{"compound": "Ba4AsPO", "space_group": "Cmcm", "method": "HSE06", "calculated lowest direct bandgap [eV]": 1.26, "calculated electronic band gap E_g with SOC included [eV]": 1.21}
{"compound": "Tl₂VCl₄", "space_group": "I4/mmm, #139", "method": "HSE06", "calculated lowest direct bandgap [eV]": 3.39, "calculated electronic band gap E_g with SOC included [eV]": 3.14}
{"compound": "HfVO₄", "space_group": "P2/c, #13", "method": "HSE06", "calculated lowest direct bandgap [eV]": 2.94, "calculated electronic band gap E_g with SOC included [eV]": 2.79}
{"compound": "Na4GaCl5", "space_group": "C2/m", "method": "HSE06", "calculated lowest direct bandgap [eV]": 4.82, "calculated electronic band gap E_g with SOC included [eV]": 4.58}